Simulation summary

CsYbI3(001) in Pnma, thickness t = 16.6 Å; GGA-PBEsol (remark: doubtful); theoretical minimum vertical band gap: 0.926 eV
GeO2 in Pna21, (010) surface, 14.3 Å film; HSE; theoretical minimum vertical band gap: 4.057 eV; vs lab value: bulk GeO2 (rutile, P42/mnm): optical gap = 5.35 eV (direct-allowed transition)
SrCuInSe3 in P21/m, (010) surface, 4.0 Å film; HISS+SOC; theoretical minimum vertical band gap: 2.909 eV
RbCl2(100) in I4/mmm, thickness t = 11.2 Å; HSE; theoretical minimum vertical band gap: 3.437 eV